Calculated properties

tetragonal Ba$_{2}$Mg$_{4}$GeSi$_{3}$ (#115) / DFT-r2SCAN / 3p orbital population per Si atom (occupied states): 4.1 / DOS-weighted average of E − E$_{F}$ over occupied Si 3p states: -1.68 eV
AlPSe (C2/m) / r2SCAN+rVV10 / 3p orbital population per Al atom (occupied states): 1.7 / 3p orbital population per P atom (occupied states): 3.5 / centre of gravity of the occupied P 3p states with respect to the top of the valence band: -3.24 eV / 4p orbital population per Se atom (occupied states): 4.5 / centre of gravity of the occupied Se 4p states with respect to the top of the valence band: -3.61 eV
cubic SrLaPd$_{4}$ (#216) / DFT-r2SCAN / 5d orbital population per La atom (occupied states): 2.2 / DOS-weighted average of E − E$_{F}$ over occupied La 5d states: -2.61 eV / 4f orbital population per La atom (occupied states): 0.2 / DOS-weighted average of E − E$_{F}$ over occupied La 4f states: -2.37 eV / 4d orbital population per Pd atom (occupied states): 9.4 / DOS-weighted average of E − E$_{F}$ over occupied Pd 4d states: -2.90 eV
monoclinic LiAcTeO$_{5}$ (#15) / DFT-r2SCAN / 6d orbital population per Ac atom (occupied states): 1.0 / centre of gravity of the occupied Ac 6d states with respect to the top of the valence band: -2.38 eV / 5f orbital population per Ac atom (occupied states): 0.4 / centre of gravity of the occupied Ac 5f states with respect to the top of the valence band: -1.93 eV / 5s orbital population per Te atom (occupied states): 0.7 / centre of gravity of the occupied Te 5s states with respect to the top of the valence band: -9.14 eV